W(110) (clean surface), reaction Zr(NMe2)4 → Zr(NMe2)3* + NMe2* (Zr(NMe2)4 = tetrakis(dimethylamido)zirconium), 1.13 nm² periodic slab model; r²SCAN+rVV10 (remark: crowded by its periodic images); Bader charge of the reacting Zr atom at the transition state 1.94 e; Bader charge of the reacting N atom at the transition state -1.17 e
gallium arsenide (GaAs), hydrogen incorporated on the arsenic sublattice (H_As), under the most favourable growth conditions for the dopant, Δμ_H = -0.71 eV and Δμ_As = -0.9 eV relative to the elemental phases; r²SCAN with HSE06 band edges (remark: an unsure finite-size correction; not checked against measurements); formation energy with Fermi level at valence band top (charge -4) 8.74 eV
bond cleavage in gaseous ZrHF3⁻ yielding ZrHF2⁻ and a neutral F atom; ωB97M-V//ωB97X-D3(BJ) (remark: not checked against measurements); dissociation energy at 0 K 6.55 eV
amorphous InGaZnO4 (cooled at 270 K/ps), O atom (bonded to 2 In and 2 Zn; 2.89 Å from the defect) at interstitial H (charge +1; as a hydroxyl; nearest metals Zn at 2.4 Å, In at 2.6 Å, Ga at 2.6 Å, In at 2.8 Å and In at 2.9 Å); DFT (r2SCAN) (remark: such values missed their lab check; a learned potential made the glass); quadrupole coupling C_Q of ¹⁷O -2.02 MHz; field-gradient asymmetry η 0.76
reaction Pt(CO)(g) → Pt(g) + CO(g); B2GP-PLYP-D3(BJ)//ωB97X-D3(BJ) (remark: not checked against measurements; includes a large, rough spin-orbit shift; a ground state's spin is unsure); bond dissociation energy at 0 K 3.04 eV
free-standing (111) slab of monoclinic (P21/c) ZrO2 with 5 cation layers, each surface carrying 3 added NH3 per 49 Å²; r²SCAN+rVV10 (remark: not checked against measurements; sensitive to the arrangement of H; the k-mesh can miss a band edge); ionisation energy (mean of both faces) 4.54 eV; electron affinity (mean of both faces) 0.65 eV; calculated band gap (counting any surface states) 3.89 eV
TaRhGe (space group Pnma), geometry optimized at the r²SCAN level, axis convention b < a < c; DFT (PBEsol); ballistic conductance per area (across the (001) plane) 0.119 ×10¹⁵ S/m²; ballistic conductance per area (across the (100) plane) 0.129 ×10¹⁵ S/m²; ballistic conductance per area (across the (010) plane) 0.144 ×10¹⁵ S/m²; ballistic conductance per area (across the (110) plane) 0.140 ×10¹⁵ S/m²; ballistic conductance per area (across the (101) plane) 0.120 ×10¹⁵ S/m²; ballistic conductance per area (across the (011) plane) 0.139 ×10¹⁵ S/m²
O-decorated Σ9 (221)[1-10] symmetric tilt grain boundary in fcc Rh, interstitial solute, areal density 2.31 nm⁻²; DFT (r2SCAN); shortest O-Rh distance 2.03 Å; Bader charge of the O solute -0.88 e; expansion normal to the boundary, relative to the clean one 0.12 Å
bare monoclinic HfO2(-111), ordered monolayer of the thiol C12H10S (R-SH → RS* + H*, R = biphenyl-4-yl, H* on a surface anion); rev-vdW-DF2 (remark: not checked against measurements; a small difference, which magnifies errors; at one density or more, protons moved, so the layer isn't quite the equation's product); reaction energy per added molecule (on going from 2.29 to 4.58 per nm², negative if favourable) -0.8 eV
indium phosphide (InP), silicon incorporated on the phosphorus sublattice (Si_P), each chemical potential set to the energy per atom of the pure element; hybrid DFT (HSE06) (remark: not checked against measurements); formation energy with Fermi level in mid gap 1.80 eV; most stable charge with Fermi level in mid gap -1 e; formation energy with Fermi level at valence band top (charge 0) 2.21 eV; formation energy with Fermi level at valence band top (charge -1) 2.51 eV
polar orthorhombic (Pca21) ZrO2 with In on 6.25% of the cation sites and compensating vacancies on 1.56% of the O sites, (111) film at +2% biaxial strain, one quasi-random Zr30In2O63 cell; DFT (PBEsol) (remark: not checked against measurements); lattice constant a 5.309 Å; lattice constant b 5.100 Å; lattice constant c 5.111 Å
α-cristobalite SiO2(101) with 4.9 single silanols per nm², reaction O-H* + Si2Cl6 → O-SiCl3* + SiHCl3 (first ligand exchange; SiCl3 = trichlorosilyl), 1.63 nm² cell; transition-state theory on r²SCAN+rVV10 (remark: this method missed its lab check on barriers; a higher saddle may lie on the way); log10 of the rate of crossing the barrier in s⁻¹ (from the gas at 1 Torr, per free site, 100 °C) -13.1; log10 of the rate of crossing the barrier in s⁻¹ (from the gas at 1 Torr, per free site, 200 °C) -10.5; log10 of the rate of crossing the barrier in s⁻¹ (from the gas at 1 Torr, per free site, 300 °C) -8.7; log10 of the rate of crossing the barrier in s⁻¹ (from the gas at 1 Torr, per free site, 400 °C) -7.4; log10 of the rate constant of crossing the barrier in s⁻¹ (from the adsorbed state, 100 °C) -8.1; log10 of the rate constant of crossing the barrier in s⁻¹ (from the adsorbed state, 200 °C) -3.9
diamond cubic Si (space group Fd-3m), Ni on Si's site, charge -1, spin 1/2, about Cs symmetry; DD-PBE0 on HSE06 geometries (remark: not the lowest state that a search found; the ground state is unsure); net spin on all the Ni atoms 0.38 electrons; net spin on all the Si atoms 0.62 electrons
surface reaction cyclo[CCH(O)CH2CH2CHCH](ads) → cyclo[CCH(O)CH2CHCHCH](ads) + H(ads) on Ru(10-11); r²SCAN+rVV10//rev-vdW-DF2 (remark: the same calculation in rev-vdW-DF2 missed its lab check); activation barrier from the adsorbed reactant 0.30 eV
Ruddlesden-Popper phase Sr5Ti4O13, (001) film at +0.5% biaxial strain, space group Ccc2, the ideal Ruddlesden-Popper cell's axes a ≤ b; r²SCAN+rVV10 (remark: not checked against measurements; functionals disagree on whether it's polar; the cell is polar, so this may be a frozen ferroelectric's response; its symmetry isn't settled); ionic polarization from formal charges 4.2 μC/cm²
zinc oxide (ZnO), arsenic incorporated on the oxygen sublattice (As_O), charge state q = 0, spin S = 1/2, defect density 1×10²⁰ cm⁻³; r²SCAN + T-matrix and Boltzmann transport (remark: this method missed its lab check; leaves out scattering by the defect's spin or reorientation; the longest shear waves are probably too slow); mean phonon-defect scattering rate from the mass change alone (0.5 THz) 0.010 ns⁻¹; mean phonon-defect scattering rate from the mass change alone (1 THz) 0.16 ns⁻¹